Within DFT-PBEsol, the HgZnO2 (11-20) surface (space group P3m1) (5.0 Å slab) is found to have an average nearest-neighbour interatomic distance of 1.906 Å, a film thickness measured between the outermost atomic centers of 3.602 Å and a minimum distance between any two atoms of 1.819 Å.
the Zn4S2SeTe (010) surface (space group Cm) (8.1 Å slab) was studied in DFT-PBE, where its average nearest-neighbour interatomic distance equals 2.365 Å, its film thickness measured between the outermost atomic centers equals 6.950 Å and its minimum distance between any two atoms equals 2.283 Å.